First-principles data

formula	space group	method	result
B2 ScPt	-	r2SCAN meta-GGA	⟨q_Bader⟩(Sc) 1.69 e; ⟨q_Bader⟩(Pt) -1.69 e
cubic PrTl₃	Pm-3m	r2SCAN meta-GGA	⟨q_Bader⟩(Pr) 1.36 e; ⟨q_Bader⟩(Tl) -0.45 e
orthorhombic MgCo₆AsP₃	Amm2	r2SCAN meta-GGA	⟨q_Bader⟩(Mg) 1.67 e; ⟨q_Bader⟩(Co) 0.13 e; ⟨q_Bader⟩(As) -0.54 e; ⟨q_Bader⟩(P) -0.63 e
tetragonal YScRuIn	P4mm	r2SCAN meta-GGA	⟨q_Bader⟩(Y) 1.49 e; ⟨q_Bader⟩(Sc) 1.47 e; ⟨q_Bader⟩(Ru) -1.93 e; ⟨q_Bader⟩(In) -1.03 e
hexagonal CaNi₂Ge	P6₃/mmc	r2SCAN meta-GGA	⟨q_Bader⟩(Ca) 1.40 e; ⟨q_Bader⟩(Ni) -0.49 e; ⟨q_Bader⟩(Ge) -0.41 e
monoclinic KScGeSe₃	P2₁/m	r²SCAN+rVV10	⟨q_Bader⟩(K) 0.82 e; ⟨q_Bader⟩(Sc) 1.80 e; ⟨q_Bader⟩(Ge) 0.56 e; ⟨q_Bader⟩(Se) -1.06 e
orthorhombic Sm₂Ni₃Si₅	Ibam	r2SCAN meta-GGA	⟨q_Bader⟩(Sm) 1.51 e; ⟨q_Bader⟩(Ni) -0.74 e; ⟨q_Bader⟩(Si) -0.16 e
orthorhombic SrCuNi₂F₈	Cmmm	r²SCAN+U	⟨q_Bader⟩(Sr) 1.72 e; ⟨q_Bader⟩(Cu) 1.46 e; ⟨q_Bader⟩(Ni) 1.50 e; ⟨q_Bader⟩(F) -0.77 e
monoclinic Na₂ZnB₂O₅	C2/c	r2SCAN meta-GGA	⟨q_Bader⟩(Na) 0.89 e; ⟨q_Bader⟩(Zn) 1.31 e; ⟨q_Bader⟩(B) 2.41 e; ⟨q_Bader⟩(O) -1.58 e
LaY3	R-3m	r2SCAN meta-GGA	⟨q_Bader⟩(La) 0.01 e; ⟨q_Bader⟩(Y) 0.02 e
monoclinic TaVSe₄	C2/m	r²SCAN+rVV10	⟨q_Bader⟩(Ta) 1.84 e; ⟨q_Bader⟩(V) 1.37 e; ⟨q_Bader⟩(Se) -0.80 e
Ba4SbP	C2/c	r²SCAN+rVV10	⟨q_Bader⟩(Ba) 0.97 e; ⟨q_Bader⟩(Sb) -1.97 e; ⟨q_Bader⟩(P) -1.88 e